{"formula": "Fe2Ga2O5", "sg": "P-3m1, #164", "case": "spins antiparallel between neighbouring (11-20) planes", "xc": "r2SCAN+rVV10", "density [g/cc]": 5.608, "mean nearest-neighbour (NN) spacing [Å]": 1.927}